DFT results

Compound & System & Functional & Remark & Result \\
\hline
diamond(001)-2×1-H & neutral Al atom on C's site, A = 1.01 nm² per surface cell & r2SCAN+rVV10 & this method missed its lab check & ΔE(9→2), negative when favorable -3.47 eV; third-layer segregation energy between the dimer rows, referenced to the ninth layer, negative if favourable -2.48 eV; E(layer 4, between dimer rows) − E(layer 9) -1.41 eV; energy change on moving the atom from the ninth to the fourth layer, beneath a dimer row 1.07 eV; segregation energy from layer 9 to layer 6, negative if favorable -0.03 eV; E_seg (layer 9 → layer 1), with that site's H released as ½ H2(g), negative if favorable -3.87 eV \\
otherwise bare Si(001)-2×1 surface with a full top layer of As atoms & neutral In atom on Si's site, A = 2.36 nm² per surface cell & RPBE//r2SCAN+rVV10 & r2SCAN+rVV10 missed its lab check & ΔE(9→2), negative when favorable -0.80 eV; third-layer segregation energy between the dimer rows, referenced to the ninth layer, negative if favourable -0.57 eV; E(layer 4, between dimer rows) − E(layer 9) -0.35 eV; energy change on moving the atom from the ninth to the fourth layer, beneath a dimer row 0.29 eV; segregation energy from layer 9 to layer 6, negative if favorable -0.04 eV \\
Br-terminated Si(001)-(2×1) & neutral N atom on Si's site, A = 2.36 nm² per surface cell & HSE06-D3(BJ)//r2SCAN+rVV10 & r2SCAN+rVV10 missed its lab check; includes a rearrangement of the surface; the dopant has lost some of that site's bonds & ΔE(9→2), negative when favorable -0.81 eV \\